At the r2SCAN level, a Zn atom (bonded to 4 O; 3.49 Å from the defect) at an O vacancy holding two H (charge 0; as two H on metals; the missing O was bonded to 3 Ga; nearest metals Ga at 1.8 Å, Ga at 2.1 Å, Ga at 2.2 Å, Zn at 3.4 Å and Ga at 3.5 Å) in amorphous Ga-Zn oxide (Ga:Zn = 2:1) (remark: such values missed their lab check; a learned potential made the glass) shows a ⁶⁷Zn quadrupole coupling constant (C_Q) of -15.6 MHz and an EFG tensor asymmetry of 0.39. According to r2SCAN+rVV10, one Ne atom in SnO<sub>2</sub> with an amorphous structure (static, min.-energy site, 1 cell, d(center–nearest atom) = 2.35 Å in pristine glass, min. contact d(Ne···O) = 2.45 Å) (remark: a learned potential made the glass) has a highest harmonic eigenfrequency of the guest with the glass immobilised of 240 cm-1, a 2nd highest harmonic vibrational wavenumber of the guest in the rigid glass of 220 cm-1 and a 3rd highest harmonic normal-mode frequency of the gas species with the glass network fixed of 180 cm-1. According to r2SCAN, ordinary-density a-SiO<sub>2</sub> from a bond-switching model, with one extra Ag atom (q = 0, cell-to-cell mean) (remark: not checked against measurements; the glass is a bond-switching model; a lower path may be missing) has an E<sub>m</sub> (10 Å, from lowest-energy site) of 0.72 eV. According to LDA, polar orthorhombic (Pca21) ZrO<sub>2</sub> with N on 1.56% of the anion sites and H on 1.56% of the anion sites (zero stress, Zr<sub>32</sub>O<sub>62</sub>NH supercell, homogeneous switching via Pbcm with O atoms crossing the cation planes) (remark: the same calculation in r2SCAN+rVV10 missed its lab check; real films switch at far lower fields) has an intrinsic E<sub>c</sub> from the steepest slope of the path (forward) of 16.0 MV/cm and an intrinsic switching field from the maximum slope of the energy path, backward of 15.5 MV/cm. At the optB88-vdW on rev-vdW-DF2 geometries level, an ordered monolayer of the carboxylic acid C9H18O2 (R-COOH → RCOO* + ½ H2, R = octyl) on unmodified TiC (100) surface (areal density 4.29 nm⁻², 2-molecule supercell) (remark: not checked against measurements) shows an energy of reaction per attached molecule starting from the unfunctionalised substrate and the gas (negative if downhill) of -2.07 eV. According to PBE0-D3(BJ)/SMD//B3LYP-D4, the cleavage of the Ge–O bond of the germanium silicate cluster model GeF<sub>3</sub>-OSi(OH)<sub>3</sub> by HF<sub>2</sub>⁻ in water (3 extra explicit H2O, [etchant] = 1 M, associative pathway) (remark: this method missed its lab check) has a relative Gibbs energy of intermediate 1 (adduct, 25 °C, separated reactants = 0) of -60.7 kJ mol⁻¹, a Gibbs free energy of TS2 (Ge–O bond formation) relative to the separated reactants at 25 °C of -43.1 kJ mol⁻¹, a ΔG(separated reactants → adduct Int2) at 25 °C of -72.0 kJ mol⁻¹, a Gibbs energy ΔG of transition state 3 (involving 3 hydrogen transfers) at 25 °C referenced to the reactants at infinite separation of -59.5 kJ mol⁻¹, an Int3 adduct free energy vs. free reactants (25 °C) of -61.4 kJ mol⁻¹ and a Gibbs free energy of the fourth transition state (Ge-O bond cleavage) relative to the separated reactants at 25 °C of -38.6 kJ mol⁻¹. According to optB88-vdW//rev-vdW-DF2, the reaction Ni(CH2CHCH2)2* → Ni(CH2CHCH2)* + CH2CHCH2* on Ni-terminated δ-Ni2Si(100) (axes b < a < c) precovered with 5.7 Cl per nm² (surface cell area 1.05 nm²) (remark: the same calculation in rev-vdW-DF2 missed its lab check on clean surfaces' barriers; the saddle has no imaginary mode on a rigid slab; close to its periodic image, so may depend on the cell's size; it binds differently on the clean surface) has a ΔE<sub>TS</sub> relative to the clean surface (gas-phase reference for both) of 1.38 eV. At the r2SCAN level, B trapped at a vacancy of C in Ti2CN (I41/amd) (B next to 6 Ti) shows an energy quantum of the softest of the three localised boron vibrations with the host held fixed of 81 meV, a B vibrational energy ħω (middle of three modes, frozen host lattice) of 83 meV and a vibrational quantum hν of B in a rigid host (stiffest of three modes) of 83 meV. At the binary-encounter-Bethe (BEB) theory on G0W0 levels//ωB97X-D3(BJ) level, gaseous YCl3(CO) (name: carbonyltrichloroyttrium) (remark: not checked against measurements) shows a total ionization cross section at an incident electron energy of 12 eV of 0.187 Å², a total ionization cross section at an incident electron energy of 15 eV of 2.84 Å², a total ionization cross section at an incident electron energy of 20 eV of 6.86 Å², a total ionization cross section at an incident electron energy of 30 eV of 12.2 Å², a total ionization cross section at an incident electron energy of 50 eV of 16.5 Å² and a total ionization cross section at an incident electron energy of 70 eV of 17.3 Å². According to r2SCAN, the complex formed by arsenic replacing silicon and a native carbon interstitial in 4H-carborundum (4H polytype, charge -1, C1 symmetry, local vibrational mode: the highest of 2, mainly a stretch of C-C) has a fractional contribution of the defect's carbon atom to the kinetic energy of the mode of 0.59, a proportion of the vibrational mode's kinetic energy localised on one carbon atom 1.45 Å from the defect's carbon of 0.37 and an angle of the mode eigenvector to the crystallographic c axis at the defect's carbon atom of 60 °. At the HISS + transition-state theory with r2SCAN prefactors level, H at an interstitial site in amorphous Ga-Sn-Zn oxide (Ga:Sn:Zn = 1:2:4 at. ratio) (mean across sites) (remark: a learned potential made the glass; not checked against measurements; a larger cell would probably lower r2SCAN's barrier at some sites) shows a log₁₀ Γ (Γ in s⁻¹), minimum-barrier hop from metal-bonded H to hydroxyl, charge -1, T = 100 °C of -0.6, a log₁₀ Γ (Γ in s⁻¹), minimum-barrier hop from metal-bonded H to hydroxyl, charge -1, T = 250 °C of 3.4 and a log₁₀ Γ (Γ in s⁻¹), minimum-barrier hop from metal-bonded H to hydroxyl, charge -1, T = 400 °C of 5.7. At the ωB97M-V/C-PCM//B3LYP-D4 level, the aqueous SiF<sub>3</sub>-OSi(OH)<sub>3</sub> + H<sub>2</sub>O<sub>2</sub> reaction (Si–O cleaved, etchant O–O bond preserved, SiO<sub>2</sub> cluster model) (3 extra explicit H2O, [etchant] = 1 M, associative pathway) (remark: this method missed its lab check) shows a complexation free energy at 25 °C (reactant complex minus separated reactants) of 13.3 kJ mol⁻¹, a free energy of TS1 (Si–O formation with H transfer) relative to the isolated reactants at 25 °C of 27.3 kJ mol⁻¹, a relative Gibbs energy of intermediate 1 (adduct, 25 °C, separated reactants = 0) of 38.1 kJ mol⁻¹, a Gibbs free energy of TS2 (Si–O bond formation) relative to the separated reactants at 25 °C of 59.9 kJ mol⁻¹, a ΔG(separated reactants → adduct Int2) at 25 °C of 48.8 kJ mol⁻¹ and a free energy of the H-transfer transition state TS3 relative to the isolated reactants at 25 °C of 57.6 kJ mol⁻¹.